DFT results

Q: What does PBEsol+D3(BJ) give for β-carborundum (remark: doubtful: it includes the strain energy of another functional's geometry)?
A: The energy relative to the R3m structure is 0.38 meV/atom.